PBEsol, harmonic predicts that LuAuAl (P$\bar{6}$2m) (element: Au) has a DFT-PBEsol per-axis ⟨u²⟩^(1/2) of Au at T = 298 K of 0.080 Å. PBEsol, harmonic gives SrAu$_{2}$Al$_{2}$ (I4/mmm) (element: Au) a DFT-PBEsol per-axis ⟨u²⟩^(1/2) of Au at T = 298 K of 0.100 Å. PBEsol, harmonic gives NaAu$_{2}$ (Fd$\bar{3}$m) (element: Au) a DFT-PBEsol per-axis ⟨u²⟩^(1/2) of Au at T = 298 K of 0.096 Å. PBEsol, harmonic gives half-Heusler ScAuSn (F$\bar{4}$3m) (element: Au) a DFT-PBEsol per-axis ⟨u²⟩^(1/2) of Au at T = 298 K of 0.079 Å. PBEsol, harmonic predicts that Th$_{2}$Au$_{2}$Cd (P4/mbm) (element: Au) has a DFT-PBEsol per-axis ⟨u²⟩^(1/2) of Au at T = 298 K of 0.093 Å. PBEsol, harmonic gives SrAu2Si2 (I4/mmm) (element: Au) a DFT-PBEsol per-axis ⟨u²⟩^(1/2) of Au at T = 298 K of 0.104 Å.